Computed values

C diffusion along the Σ9 (114)[1-10] symmetric tilt grain boundary in bcc W
functional: DFT (PBEsol)
remark: the same calculation in r2SCAN missed its lab check
migration activation energy E_m of the C interstitial along [1-10]: 1.82 eV
migration activation energy E_m of the C interstitial along [22-1]: 3.83 eV

C migration along a Σ3 [1-10](111) symmetric tilt boundary of bcc-Nb
functional: RPBE
remark: the same calculation in r2SCAN missed its lab check; a lower structure of the clean boundary exists
migration activation energy E_m of the C interstitial along [1-10]: 1.27 eV
migration activation energy E_m of the C interstitial along [11-2]: 1.31 eV

C diffusion along the symmetrical [1-10] tilt boundary (Σ = 3, (111) boundary plane) in face-centred cubic Rh
functional: r2SCAN meta-GGA
remark: this method missed its lab check
migration activation energy E_m of the C interstitial along [1-10]: 1.38 eV
migration activation energy E_m of the C interstitial along [11-2]: 1.38 eV

C atom migration along the coincidence-matched Rh(111)/TiN(111) heterointerface with Ti-terminated TiN, matched at 16:13 surface cells, rotated by 13.9°, TiN strained by -0.4% and -0.4%
functional: RPBE
remark: the same calculation in r2SCAN missed its lab check; an idealized interface
migration activation energy E_m of the C interstitial along [-101]: 1.98 eV
migration activation energy E_m of the C interstitial along [1-21]: 1.98 eV